Simulation summary

Task: estimate the DFT-r2SCAN result for Fe$_6$SnSi (iron tin silicide) [P4/mmm, No. 123].
Answer: site moments (Sn) -0.08 μB and site moments (Si) -0.09 μB

Q: What does DFT-r2SCAN give for the (011) surface of VRh$_2$Zn intermetallic [Pmmm, No. 47] (top layer 2 Rh, then VZn)?
A: The outer atoms move out from slab middle (Rh) is -0.17 Å.

Q: What does r²SCAN+rVV10 with HSE06 band edges give for Br replacing Se in As$_2$Se$_3$ [Pnma, No. 62] (site 4c at 0.37 0.25 0.56, in the growth that favours it most) (remark: The perfect crystal gains by a distortion that a defect or a carrier set off in another calculation, so it is probably unstable at 0 K, and these numbers are for the undistorted form)?
A: The formation energy with Fermi level in mid gap is 0.57 eV.

Task: estimate the DFT-HSE06 result for the (11-20) surface of La3Mn2Sb3O14 [R-3m] (ending in half a plane of La2Sb2 over 2 O, from the bulk band edges).
Answer: ionization potential 4.3 eV